Simulation summary

formula & method & remark & binding energy of the free neutral atom to the sheet (positive if bound) [eV] \\
\hline
an adatom of Te on free-standing monolayer GaTe & r²SCAN+rVV10 & not checked against measurements & 1.14 \\
free-standing 2H-MoS$_{2}$ monolayer with an adsorbed Bi atom & rev-vdW-DF2 & not checked against measurements & 0.42 \\
free-standing 2H-WS$_{2}$ monolayer with an adsorbed Si atom & HSE06 & not checked against measurements & 0.97 \\
free-standing 2H-WSe$_{2}$ monolayer with an adsorbed Ta atom & rev-vdW-DF2 & the same atoms are lower as another defect; not checked against measurements & 2.86 \\
an adatom of S on free-standing monolayer 2H-MoSe2 & HSE06 & not checked against measurements & 1.46 \\
substrate-free 1L h-BN with one adsorbed Au atom & rev-vdW-DF2 & not checked against measurements & 0.38 \\
an adatom of K on free-standing monolayer 1T-ZrS2 & HSE06 & depends on the cell's size; not checked against measurements & 2.66 \\
O adatom on free-standing monolayer GeSe (puckered) & r²SCAN+rVV10 & the same atoms are lower as another defect; not checked against measurements & 4.15 \\
an adatom of Te on free-standing monolayer 2H-MoTe2 & HSE06 & not checked against measurements & 1.06 \\
Se adatom on free-standing monolayer SnSe (puckered) & rev-vdW-DF2 & not checked against measurements & 2.13 \\
an adatom of Ti on free-standing monolayer 1T-ZrSe2 & HSE06 & depends on the cell's size; not checked against measurements & 3.68 \\
Sb adatom on a freestanding 1T-phase PtSe$_{2}$ monolayer & HSE06 & depends on the cell's size; not checked against measurements & 0.92 \\